We ran r²SCAN on the (10-10) surface of MgTiN2 (space group R-3m) (5.2 Å film) and found that its average nearest-neighbour interatomic distance is 1.884 Å, its slab thickness between the outermost nuclei is 6.006 Å and its shortest nearest-neighbor distance is 1.738 Å.
When Y2CuAgSe4 (space group Pm) is calculated with GGA-PBEsol, the longitudinal sound speed in the polycrystalline material is 3.880 km/s, the polycrystalline transverse sound velocity is 2.010 km/s and the elastic Debye temperature θD is 233.6 K.
We ran GGA-PBEsol on the (101) surface of MnCo4 (space group I4/m) (8.7 Å film) and found that its surface formation energy is 3.39 J/m^2.
We ran GGA-PBEsol on a Cd substitutional on Al (Cd(Al)) (site 2 of 2) in GaAl6P7 (space group R3) (1 out of 12) and found that its calculated widest band gap in the vicinity of the Fermi level is 1.415 eV and its calculated occupied-unoccupied gap is 0.000 eV.
We ran HSE on a neutral Ba vacancy (4-fold site) in Ba5Mg4In4 (space group P-1) (26-atom cell, from the pure elements) (remark: doubtful: it includes the strain energy of another functional's geometry) and found that its energy of formation is 0.89 eV.
We ran HSE on a neutral Cd interstitial (Cd(i)) in ordered Cd0.375Hg0.25Zn0.375S (space group P3m1) (48 atoms per supercell) and found that its calculated widest band gap in the vicinity of the Fermi level is 1.660 eV and its calculated occupied-unoccupied gap is 1.660 eV.
We ran BEEF-vdW on In substituting for Al in Sc9ZrAl2 (space group P4/mmm) (1 in 4) and found that its electronic density of states near the Fermi level (within about 0.4 eV) is 1.352 states/eV per atom.
We ran N12-SX on an I substitutional on Br (I(Br)) (next to 2 Lu) in a sheet of LuScS2Br2 (1 out of 12) and found that its calculated widest band gap in the vicinity of the Fermi level is 3.358 eV and its calculated occupied-unoccupied gap is 3.358 eV.
When Rh2Ir3Pt3 (space group C222) is calculated with MACE-MPA-0 (machine-learned potential), the compression modulus is 316 GPa.
When a MgRhCuSn(110) slab (space group F-43m) (thickness t = 11.1 Å) is calculated with HSE, the workfunction is 4.19 eV.
When ordered Sn0.5Si0.25Ge0.25N (space group Cm) is calculated with r2SCAN+D3(BJ), the average volume per atom is 13.1 Å^3/atom.
When Y2TeSe (space group P4mm) is calculated with r²SCAN, the electronic density of states near the Fermi level (within about 0.4 eV) is 0.482 states/eV per atom.
We ran HSE on a Ga substitutional on Au (Ga(Au)) in Au2Pd3Sn2 (space group C2/m) (1 out of 8) and found that its electronic density of states near the Fermi level (within about 0.4 eV) is 0.276 states/eV per atom.
When a neutral Ga-on-Fe antisite (next to 6 Co and 2 Fe) in Fe3Co3Ga2 (space group Pmmm) (32-atom cell, from the pure elements) is calculated with PET-OMat-S (machine-learned potential), the energy of formation is -0.36 eV.
We ran PET-MAD-S 1.6 (machine-learned potential) on ZrPtPd2 (space group Cmcm) and found that its average volume per atom is 16.2 Å^3/atom.
When Na substituting for Rb in RbKPdBr4 (space group Pmmm) (1 in 8) is calculated with PET-MAD-S 1.6 (machine-learned potential), the substitution energy is 0.80 eV.
When a neutral Ge vacancy defect (Vac(Ge)) (site 2 of 6) in ordered Sn0.3125Ge0.375Si0.3125 (space group P1) (32-atom cell, chemical potentials of the pure elements) is calculated with DFT-LDA (remark: doubtful: it includes the strain energy of another functional's geometry), the energy of formation is 1.85 eV.
We ran r2SCAN+rVV10 on a neutral Ti vacancy defect (Vac(Ti)) (8-fold site) in ordered TiPdNiIn0.5Al0.5 (space group P-4m2) (32 atoms per supercell) and found that its electronic density of states near the Fermi level (within about 0.4 eV) is 0.687 states/eV per atom.
When a neutral Sn antisite on the Ge site (Sn(Ge)) (next to 1 Si and 3 Sn) in SnSi2Ge3 (space group P21) (24 atoms per supercell) is calculated with DFT-LDA, the electronic density of states near the Fermi level (within about 0.4 eV) is 0.112 states/eV per atom.
When Na2AgI3 (space group C2/m) is calculated with GGA-PBEsol, the calculated bandgap energy is 2.09 eV.
When Ir3Rh3Al2 (space group Pmmm) is calculated with LAK, the electronic density of states near the Fermi level (within about 0.4 eV) is 0.834 states/eV per atom.
When an Al2C(11-20) slab (space group P-3m1) (thickness t = 7.7 Å) is calculated with PET-OMat-S (machine-learned potential), the surface formation energy is 1.91 J/m^2.
We ran r²SCAN on Sc4Ru3Ga (space group R-3m) and found that its formation energy is -0.67 eV atom⁻¹.
We ran r²SCAN on a RhNi3Si2(010) slab (space group Pmc21) (thickness t = 13.8 Å) and found that its workfunction is 4.64 eV.
We ran HSE on a Ti6In2N(10-10) slab (space group P-3m1) (thickness t = 5.1 Å) and found that its workfunction is 4.10 eV.
We ran r2SCAN+rVV10 on a MgAg4Al2(0001) slab (space group R-3m) (thickness t = 6.9 Å) (remark: doubtful) and found that its workfunction is 3.70 eV.
When Ti substituting for Ta in Tl3TaS4 (space group I-43m) (1 in 4) is calculated with r²SCAN, the a-axis length is 7.686 Å, the mean dopant–neighbour distance over the 4 closest atoms is 2.279 Å and the change in average atomic volume is -2.328 %.
When a Ga substitutional on Ni (Ga(Ni)) in delta-Al3Ni2 (1 out of 12) is calculated with GGA-PBEsol, the substitution energy is 1.46 eV.
When an ilmenite-type zinc metastannate(0001) slab (space group R-3) (thickness t = 9.4 Å) is calculated with r²SCAN, the average nearest-neighbour interatomic distance is 1.978 Å, the slab thickness between the outermost nuclei is 7.383 Å and the shortest nearest-neighbor distance is 1.890 Å.
We ran GGA-PBEsol on a Rb3RhH6(110) slab (space group Fm-3m) (thickness t = 9.1 Å) and found that its ionization energy is 3.77 eV.
When a Cl substitutional on Se (Cl(Se)) in SnSSe (space group P63mc) (Cl doping level: 25%) is calculated with rev-vdW-DF2, the calculated occupied-unoccupied gap is 0.000 eV.
When an Ir substitutional on Pd (Ir(Pd)) in TiPd2 (space group I4/mmm) (1 out of 18) is calculated with r2SCAN+D3(BJ), the electronic density of states near the Fermi level (within about 0.4 eV) is 0.613 states/eV per atom.